First-principles data

| formula | symmetry | case | functional | remark | result |
|---|---|---|---|---|---|
| O8RuTi2Zr | #71 | - | DFT (PBE) | - | N(E) within ~0.4 eV of E_F 0.284 states/eV per atom; spin polarization near E_F -70.46 %; largest atomic spin magnetic moment 1.055 Bohr magnetons; enthalpy of mixing ΔH_mix from the Cmmm end members TiRuO4 and TiZrO4 13.14 meV atom⁻¹ |
| WTe2 | Pmn21 | Sb substituting for Te (site 4 of 4), 12.5% Sb | DFT (PBE) | - | N(E) within ~0.4 eV of E_F 0.296 states/eV per atom |
| NbCo2Al | P4/mmm | neutral Al-on-Co antisite, 32-atom cell | DFT-LDA | - | N(E) within ~0.4 eV of E_F 0.737 states/eV per atom |
| HfZr3C2N2 | Cm | - | SCAN | - | N(E) within ~0.4 eV of E_F 0.234 states/eV per atom |
| Hf2Zr2CN3 | C2/m | - | DFT (PBEsol) | - | N(E) within ~0.4 eV of E_F 0.279 states/eV per atom |
| SrZn13 | Fm-3c | - | DFT (PBE) | - | N(E) within ~0.4 eV of E_F 0.158 states/eV per atom |
| CGeSiSn | #156 | - | DFT (PBE) | - | N(E) within ~0.4 eV of E_F 0.091 states/eV per atom |
| tetragonal H2Zr | - | neutral H_i, 24-atom host supercell | DFT (PBEsol) | - | N(E) within ~0.4 eV of E_F 0.236 states/eV per atom |
| WGeSi | I4mm | - | revPBE | doubtful: the average over energy may be far from the value at the Fermi level itself, and can even change the other way | N(E) within ~0.4 eV of E_F 0.190 states/eV per atom |
| Ge2O8SnW | #35 | Ga_Ge (site 2 of 2), substituted fraction x = 1/4 | DFT (PBEsol) | - | N(E) within ~0.4 eV of E_F 0.211 states/eV per atom |
| NaAu2 | Fd-3m | - | DFT (r2SCAN) | - | N(E) within ~0.4 eV of E_F 0.252 states/eV per atom |
| HfNbTe6Zr | - | Br_Te (next to 1 Hf and 2 Zr) in a sheet, substituted fraction x = 1/18 | DFT (PBE) | - | N(E) within ~0.4 eV of E_F 0.508 states/eV per atom |
| CaIn2 | #63 | Pb_In, 25% Pb-doped, under +1% (10-10) epitaxial strain | DFT (r2SCAN) | - | N(E) within ~0.4 eV of E_F 0.361 states/eV per atom |
| L12 Al3Y | #221 | Ca_Y, x_Ca = 12.5% | DFT (r2SCAN) | - | N(E) within ~0.4 eV of E_F 0.286 states/eV per atom |
| SrPd2As2 | P4/nmm | neutral Pd-on-As antisite (5-fold site), 30-atom cell | DFT (PBE) | - | N(E) within ~0.4 eV of E_F 0.491 states/eV per atom |
| GeSi9C4 | Cm | - | DFT (r2SCAN) | - | N(E) within ~0.4 eV of E_F 0.082 states/eV per atom |